First-principles data

With r2SCAN meta-GGA, we obtain for tetragonal intermetallic TiAu2Ga (space group No. 123) a density of states within about 0.2 eV of the Fermi level of 0.525 states/eV per atom, a mean Fermi velocity of 5.843 10⁵ m/s, a spin polarisation near the Fermi level of 7.12 % and a largest spin moment on one atom of 0.866 μB.
With DFT-LDA, we obtain for orthorhombic intermetallic Fe2Mn (space group No. 63) a density of states within about 0.2 eV of the Fermi level of 1.555 states/eV per atom, a shear modulus (Hill average) of 179.1 GPa, a Young's modulus (Hill average) of 457.5 GPa, a Poisson's ratio (Hill average) of 0.277, a longitudinal speed of sound in a polycrystal of 7.833 km/s and a transverse speed of sound in a polycrystal of 4.351 km/s.
Calculations on hexagonal platinum monosilicide (space group No. 194) (on the lattice of PtGe) with r2SCAN meta-GGA yield a density of states within about 0.2 eV of the Fermi level of 0.354 states/eV per atom, a mean Fermi velocity of 9.062 10⁵ m/s, a shear modulus (Hill average) of 53.23 GPa, a Young's modulus (Hill average) of 140.7 GPa, an elastic constant C11 of 188.2 GPa and an elastic constant C12 of 108.0 GPa.
With SCAN, we obtain for YSi2 (space group Cmcm) a density of states within about 0.2 eV of the Fermi level of 0.434 states/eV per atom.
Calculations on tetragonal LaV2Si2C (space group No. 123) with vdW-DF3-opt1 yield a density of states within about 0.2 eV of the Fermi level of 0.611 states/eV per atom.
With rSCAN, we obtain for tetragonal intermetallic Ti2FeCo (space group No. 123) (remark: doubtful) a density of states within about 0.2 eV of the Fermi level of 0.441 states/eV per atom, a mean Fermi velocity of 4.731 10⁵ m/s, a spin polarisation near the Fermi level of 36.62 % and a largest spin moment on one atom of 1.672 μB.
Calculations on orthorhombic intermetallic CoPt2Cu3 (space group No. 47) with PBEsol+SOC yield a density of states within about 0.2 eV of the Fermi level of 0.735 states/eV per atom, a largest spin moment on one atom of 1.818 μB and a largest orbital moment on one atom, in size of 0.069 μB.
Calculations on monoclinic nickel titanium germanide NiTi2Ge2 (space group No. 12) with vdW-DF3-opt2 yield a density of states within about 0.2 eV of the Fermi level of 0.690 states/eV per atom.
With r2SCAN meta-GGA, we obtain for orthorhombic intermetallic CuAuSn8 (space group No. 21) (+1.6% biaxial strain in the (010) plane) a density of states within about 0.2 eV of the Fermi level of 0.440 states/eV per atom, an energy relative to the unstrained cell of 2.098 meV/atom and a mean in-plane stress, positive in tension of 0.607 GPa.
Calculations on hexagonal niobium iridium silicide NbIrSi (space group No. 189) with HSE06 hybrid DFT yield a density of states within about 0.2 eV of the Fermi level of 0.463 states/eV per atom.
Calculations on tetragonal intermetallic Nb5Ru (space group No. 123) with DFT (PBEsol) yield a density of states within about 0.2 eV of the Fermi level of 0.725 states/eV per atom.
Calculations on Zr4C3P (space group R-3m) with r2SCAN meta-GGA yield a density of states within about 0.2 eV of the Fermi level of 0.151 states/eV per atom, a shear modulus (Hill average) of 146.8 GPa, a Young's modulus (Hill average) of 354.1 GPa, an elastic constant C11 of 388.1 GPa, an elastic constant C12 of 102.6 GPa and an elastic constant C13 of 112.8 GPa.
With r2SCAN+rVV10, we obtain for monoclinic intermetallic CrRu2Ir6 (space group No. 12) (+1.6% biaxial strain in the (001) plane) a density of states within about 0.2 eV of the Fermi level of 0.892 states/eV per atom.
Calculations on MoSi2-type Ti2Pd (space group I4/mmm) (+0.75% shear strain between [100] and [001]) with BEEF-vdW yield a density of states within about 0.2 eV of the Fermi level of 0.695 states/eV per atom, a mean Fermi velocity of 3.838 10⁵ m/s, an energy relative to the unstrained cell of 0.229 meV/atom and a shear stress of 0.625 GPa.
Calculations on Rh5MgAl4 (space group P4/mmm) with BEEF-vdW yield a density of states within about 0.2 eV of the Fermi level of 0.185 states/eV per atom.
With r2SCAN+rVV10, we obtain for tetragonal strontium copper tin germanide SrCuSn2Ge (space group No. 107) a density of states within about 0.2 eV of the Fermi level of 0.218 states/eV per atom.